DFT results

Calculations on Ac6BiO12 in R-3 with DFT-r2SCAN yield a DOS(E_F) (with SOC) of 0.60 per eV per atom.
With r2SCAN shifted to the HSE06 gap, we obtain for La3YO6 in R-3 a RI at 589 nm (polarization ⊥ c) of 1.97 and a real part of the refractive index for E ∥ c at 589 nm of 1.96.
With DFT-r2SCAN, we obtain for Sr4Ca5 in I4/mmm a d ln M/d ln V of 0.31 and a bulk modulus −V(∂P/∂V) of 14.8 GPa.
With r2SCAN+U, we obtain for MnIrO4 in I41md a real part of the dielectric function at 633 nm of 5.5 and an ε″(633 nm) of 4.3.
Calculations on NiZr2S4 in Cm with DFT-r2SCAN yield a C11 of 118 GPa, a C12 of 49.7 GPa, a C13 of 48.6 GPa, a C22 of 177 GPa, a C23 of 33.6 GPa and a C33 of 148 GPa.
Calculations on SrYMgIn in P4mm with DFT-r2SCAN yield a ΔE_f of -0.34 eV/atom.
With DFT-r2SCAN, we obtain for Eu5(PO4)3Cl in P63/m a C11 of 122 GPa, a C12 of 39.9 GPa, a C13 of 58.0 GPa, a C33 of 159 GPa and a C44 of 41.2 GPa.
Calculations on KCaPmBr6 in P-31c with DFT-HSE06 (remark: 4f levels left out) yield a calculated smallest valence-to-conduction band separation at the same k-point of 5.55 eV.
Calculations on CsCdAs in P4/nmm with r2SCAN+rVV10 shifted to the HSE06 gap yield a calculated offset of the absorption onset above the band gap of 0.56 eV, a photon energy at which the direct absorption coefficient reaches 10 μm⁻¹ of 2.44 eV, an absorption coefficient at 589 nm from direct transitions of 7.5 per μm and a maximum theoretical PV efficiency for a 0.5-micrometer-thick absorber (direct absorption only) of 16.5 %.
Calculations on Mg7Ag2Ga in P3m1 with DFT-r2SCAN yield an intensity reflection coefficient at 450 nm of 78 %, an intensity reflection coefficient at 550 nm of 73 %, an intensity reflection coefficient at 633 nm of 71 % and an intensity reflection coefficient at 650 nm of 70 %.
With DFT-r2SCAN, we obtain for MnSn2 in I4/mcm a bandwidth of hyperbolic dispersion of 0.00 eV and an interband ε_2 averaged over 800–2500 nm of 67.
With r2SCAN+rVV10, we obtain for C12H14FeN2O2S2 in P-1 a hole effective mass at 6° from the b axis of 6.2 m₀ and a hole effective mass m_h* at 30° to the [101] axis of 36 m₀.